Simulation summary

compound	space group	system	functional	remark	result	experiment
majindeite (Mg2Mo3O8)	-	-	vdW-DF2	doubtful: a label or description may not fit the structure that was computed	density of states N(E) averaged over approximately EF ± 0.4 eV 0.069 states/eV per atom	-
ReO3-type titanium trifluoride	-	Hf incorporated on the Ti sublattice, 1/8 substitution	PBEsol	-	energy of substitution -0.16 eV	-
PbRuTeO6(11-20)	P312, No. 149	film thickness 7.9 Å	r2SCAN	doubtful: the gap is so narrow that the bands may be crossed or inverted	calculated bandgap energy 0.05 eV	-
hafnium tantalum niobium carbide HfTa2Nb2C5	C2/m, No. 12	(100) face, film thickness 10.6 Å	r2SCAN	-	average distance from each atom to its closest neighbor 2.123 Å; slab thickness between the outermost nuclei 10.00 Å; smallest interatomic separation 1.994 Å	-
sodium fluoride NaF3	R-3m, No. 166	O incorporated on the F sublattice (4-fold site), 1/24 substitution	r2SCAN	-	energy of substitution 2.24 eV	-
Hf4CN3	P-3m1	(10-10) surface, 10.9 Å film	r2SCAN	-	average distance from each atom to its closest neighbor 2.221 Å; slab thickness between the outermost nuclei 9.716 Å; smallest interatomic separation 2.163 Å	-
β-mercury sulfide	-	Zn incorporated on the Hg sublattice, 1/16 substitution	r2SCAN	-	unit-cell edge length a 5.893 Å; average distance from the impurity site to the 4 nearest atoms 2.358 Å; relative change in volume per atom -1.814 %	-
lanthanum titanium oxide La4Ti3O12	R-3, No. 148	Cd incorporated on the Ti sublattice (site 2 of 2), 1/6 substitution	PBEsol	-	cell spin magnetic moment 2 μ_B; largest single-site spin moment (m_max) 0.475 μ_B	-
MoRh2	Pnma	-	r2SCAN	-	unit-cell edge length a 4.752 Å; cell length b 4.339 Å; c 8.263 Å	-
HgTl	Pm-3m	(110) surface, 13.3 Å film	r²SCAN+SOC	-	vacuum work function 3.79 eV	-
Ir2Al3 intermetallic	P-3m1, No. 164	neutral Al monovacancy (6-fold site), 45-atom cell, Al-rich growth conditions	PET-OMat-S (machine-learned potential)	-	energy of formation 2.85 eV	-
Hf3TaMn2Au18 intermetallic	I4mm, No. 107	-	r2SCAN	-	magnetic moment 0.47 μB per atom	-
MoPd4 intermetallic	I4/m, No. 87	neutral Pd on the Mo site, 30-atom cell, Pd-rich growth conditions	PBEsol	-	energy of formation -0.24 eV	-
mercury zinc telluride HgZn5Te6	R3, No. 146	neutral Te monovacancy (site 1 of 4), 24-atom supercell, referenced to the pure elements	r2SCAN	-	energy of formation 1.83 eV	-
strontium calcium aluminum oxide SrCaAl2O5	Cm, No. 8	-	HSE06	-	crystal density 4.051 g cm⁻³; average distance from each atom to its closest neighbor 1.945 Å; unit-cell edge length a 7.622 Å; cell length b 14.71 Å; c 5.326 Å; interaxial angle β in the conventional cell 134.1 deg	-
Ga2AlP2As	Pmm2, No. 25	neutral Ga monovacancy (site 4 of 4), 24-atom supercell, referenced to the pure elements	rMS-RPBEl	doubtful: it includes the strain energy of another functional's geometry	energy of formation 4.49 eV	-
zirconium vanadium silicide Zr2VSi2	P4/mbm, No. 127	(100) face, film thickness 6.6 Å	PBEsol	-	vacuum work function 3.80 eV	-
manganese aluminum oxide Mn2AlO6	P-31m, No. 162	(10-10) face, film thickness 4.1 Å	r2SCAN	-	density of states N(E) averaged over approximately EF ± 0.2 eV 0.373 states/eV per atom; spin polarization ratio near the Fermi energy 100 %; largest single-site spin moment (m_max) 2.561 μ_B	-
Hf2Pt2S3Se5	P3m1, No. 156	neutral Pt monovacancy (next to 6 Se), 48-atom supercell, referenced to the pure elements	PBEsol	doubtful: it includes the strain energy of another functional's geometry	energy of formation 3.07 eV	-
titanium tin sulfide TiSnS4	P21/c, No. 14	-	r2SCAN	-	formation energy per atom -0.76 eV per atom	-
Ni3InAl2 intermetallic	-	(110)-oriented film, film thickness ~8 Å, plane indexed on the ordered lattice	PBEsol	-	calculated bandgap energy 0.00 eV	-
filled Re3B-type V3PN	-	-	HSE06	-	calculated bandgap energy 0.00 eV	band gap 0 eV (filled Re3B type, a metal, no gap)
hafnium zirconium tantalum selenide HfZrTa2Se8	Cm, No. 8	I incorporated on the Se sublattice (site 6 of 8), 1/16 substitution	rVV10	-	energy of substitution 0.11 eV	-
Lu2Pt intermetallic	Pnma, No. 62	(010) face, film thickness 9.2 Å	HSE06	-	calculated bandgap energy 0.00 eV	-